First-principles data

Q: What does PBEsol on r2SCAN geometries give for hafnium impurity atoms dissolved in iridium monosilicide (space group Pnma, #62) (element-rich limits at μi = μi(pure element) or where a vacancy formation energy reaches zero, other compounds neglected) (remark: the same calculation in r2SCAN missed its lab check)?
A: The activation energy for Ir-vacancy-mediated diffusion at equilibrium under Ir-rich conditions, referenced to the most stable site is 5.39 eV and the activation energy for Ir-vacancy-mediated diffusion at equilibrium under Si-rich conditions, referenced to the most stable site is 3.01 eV.